TaNbSe2S2I4, 2D slab, +3% in-plane uniaxial strain perpendicular to the shortest lattice vector, other dimensions fixed by PBEsol (remark: doubtful) → hole mass (harmonic mean over directions) 1.549 m_e
8H-SiC (P63mc), -1.5% biaxial strain in the (0001) plane by PBE+D3(BJ) → hole mass (harmonic mean over directions) 0.745 m_e; vs measured: unstrained SiC (phase not stated): hole mass 1 m_e (mean value)
monoclinic Sb4SSe3I4 (Pm, No. 6) by PBEsol+D3(BJ) (remark: doubtful) → hole mass (harmonic mean over directions) 1.016 m_e
cubic Mg4SnSiO8 (F-43m, No. 216), (001) plane strained biaxially by -1.6% by PBEsol (remark: doubtful) → hole mass (harmonic mean over directions) 3.040 m_e
tetragonal strontium bismuth tantalum oxide (I4/mmm, No. 139), (001) plane strained biaxially by -2% by r²SCAN → hole mass (harmonic mean over directions) 1.710 m_e, energy relative to the unstrained cell 12.89 meV/atom, mean in-plane stress, positive in tension -7.607 GPa
orthorhombic NaLiTa2O6 (Pmm2, No. 25) by PBE (remark: doubtful) → hole mass (harmonic mean over directions) 1.732 m_e
monoclinic WGePbO6 (P2, No. 3), pressure: 0.5 GPa by PBEsol → hole mass (harmonic mean over directions) 2.659 m_e
Pb2ZrSnO6 (R3m), +1.6% biaxial strain in the (0001) plane by PBE → hole mass (harmonic mean over directions) 0.874 m_e
K2SnCl6 (Fm-3m), at 1 GPa by PBEsol (remark: doubtful) → hole mass (harmonic mean over directions) 1.229 m_e
trigonal CsLi3S2 (P-3m1, No. 164) by PBE+U → hole mass (harmonic mean over directions) 2.594 m_e
monoclinic Rb4ZnHgCl8 (Pm, No. 6), cell parameters taken from Cs4ZnHgCl8 by vdW-DF-cx (remark: doubtful) → hole mass (harmonic mean over directions) 1.258 m_e
Ba3ZrTi2O9 (P4/mmm), +3% biaxial strain in the (100) plane by LDA (remark: doubtful) → hole mass (harmonic mean over directions) 1.234 m_e
monoclinic SnSi7C8 (Pm, No. 6) by TPSS → hole mass (harmonic mean over directions) 0.646 m_e
tetragonal PbCdF4 (P4/mmm, No. 123), uniaxial strain ε = +3% along [110] by PW91 → hole mass (harmonic mean over directions) 2.437 m_e
cubic MnN2O6 (Pa-3, No. 205), uniaxial strain ε = +1% along [111] by PBEsol → hole mass (harmonic mean over directions) 3.567 m_e, largest spin moment on one atom 4.491 μB, energy relative to the unstrained cell 0.087 meV/atom, uniaxial stress, positive in tension 0.424 GPa
α-cristobalite silicon(IV) oxide by PBEsol → hole mass (harmonic mean over directions) 1.753 m_e
orthorhombic BaSrHf2O6 (Amm2, No. 38) by RPBE (remark: doubtful) → hole mass (harmonic mean over directions) 1.295 m_e
Tl2PbO3 (Cmcm) by r²SCAN → hole mass (harmonic mean over directions) 0.295 m_e
trigonal GaAl2N3 (P3m1, No. 156) by PBEsol → hole mass (harmonic mean over directions) 0.714 m_e
trigonal Ga2SeS (P3m1, No. 156), (0001) plane strained biaxially by -1.5% by PBE+D3(BJ) → hole mass (harmonic mean over directions) 0.339 m_e, energy relative to the unstrained cell 4.336 meV/atom, mean in-plane stress, positive in tension -1.914 GPa
Sc2Ge2S5 (P-3m1) by LDA → hole mass (harmonic mean over directions) 0.467 m_e
triclinic Na2H6SeSO10 (P1, No. 1) by PBEsol (remark: doubtful) → hole mass (harmonic mean over directions) 7.819 m_e
monoclinic Ga5AlAs6 (Cm, No. 8), (001) plane strained biaxially by -1% by PBE → hole mass (harmonic mean over directions) 0.090 m_e, energy relative to the unstrained cell 1.916 meV/atom, mean in-plane stress, positive in tension -1.274 GPa
MgCd2Zn3O6 (P3m1), +2% biaxial strain in the (0001) plane, other dimensions held by PBE → hole mass (harmonic mean over directions) 0.520 m_e
Pb2HfTiO6 (Pmm2) by r²SCAN (remark: doubtful) → hole mass (harmonic mean over directions) 0.577 m_e
monoclinic diindium trisulfide (Cc, No. 9) by PBEsol → hole mass (harmonic mean over directions) 0.603 m_e
TaVO5 (P21/m), +3% biaxial strain in the (010) plane, other dimensions held by r²SCAN → hole mass (harmonic mean over directions) 2.570 m_e, energy relative to the unstrained cell 21.98 meV/atom, mean in-plane stress, positive in tension 8.564 GPa
cubic caesium iodide (Fm-3m, No. 225) by PBE+D3 → hole mass (harmonic mean over directions) 1.359 m_e
BaSrTi2O6 (I4mm), +4.5% uniaxial strain along [100] by LDA+U → hole mass (harmonic mean over directions) 1.133 m_e
rhombohedral GaAlAsSb (R3m, No. 160) by PBE (remark: doubtful: the gap is so narrow that the bands may be inverted) → hole mass (harmonic mean over directions) 0.080 m_e
rhombohedral Mg2PCl (R3m, No. 160) by RPBE (remark: doubtful) → hole mass (harmonic mean over directions) 0.437 m_e
tungsten(IV) selenide, 2D slab by LDA → hole mass (harmonic mean over directions) 0.446 m_e, mean in-plane Young's modulus of the sheet 130.2 N/m